According to HSE, MnCo3Pt2Ni2 (space group P-4m2) (at 16 GPa) has a D(E) averaged from about 0.2 eV below to about 0.2 eV above EF of 0.344 states/eV per atom, a spin polarisation near the Fermi level of -34.26 % and a maximum site-projected spin moment of 3.982 Bohr magnetons.
At the WC level, CaCu2Ga (space group R-3m) (on the lattice of CaCu2Al) shows a D(E) averaged from about 0.2 eV below to about 0.2 eV above EF of 0.434 states/eV per atom and a ⟨vF⟩ of 7.163 10⁵ m/s.
At the BEEF-vdW level, TaNbSi₃C₅ (space group P3m1) ([11̄00] axis strained uniaxially by -2%) shows a D(E) averaged from about 0.2 eV below to about 0.2 eV above EF of 0.378 states/eV per atom, an energy difference ΔE with respect to the unstrained lattice of 5.358 meV/atom and a longitudinal stress in uniaxial tension (+) or compression (−) of -6.969 GPa.
According to r²SCAN+rVV10, VSb₂S₆ (space group R3) has a D(E) averaged from about 0.2 eV below to about 0.2 eV above EF of 0.378 states/eV per atom.
According to r²SCAN, Zr₂V₃Cr intermetallic (space group R3̄m) has a D(E) averaged from about 0.2 eV below to about 0.2 eV above EF of 1.248 states/eV per atom.
At the revTPSS level, TiWAl₆ intermetallic (space group C2/m) shows a D(E) averaged from about 0.2 eV below to about 0.2 eV above EF of 0.229 states/eV per atom.
At the r²SCAN level, MnFe4 (space group C2/m) (+2.4% biaxial strain in the (001) plane) shows a D(E) averaged from about 0.2 eV below to about 0.2 eV above EF of 0.824 states/eV per atom, a spin polarisation near the Fermi level of -37.13 % and a maximum site-projected spin moment of 3.226 Bohr magnetons.
According to GAM, In₃Al₂P₅ (indium aluminum phosphide) (space group C2/m) (biaxial ε∥ = -2.4%, (001) plane) has a D(E) averaged from about 0.2 eV below to about 0.2 eV above EF of 0.384 states/eV per atom.